Computed values

Q: What does DFT (PBE) give for YNiTe in #129?
A: The calculated E_gap is 0.0 eV.

Q: What does DD-r²SCANH with spin-orbit coupling give for dipotassium triselenide in #18?
A: The calculated E_gap is 2.4 eV.

Q: What does r2SCAN meta-GGA give for EuPd2Bi2 in #129?
A: The calculated E_gap is 0.0 eV.

Task: estimate the HSE06 hybrid DFT result for YAlN2 in P4/nmm.
Answer: calculated E_gap 0.8 eV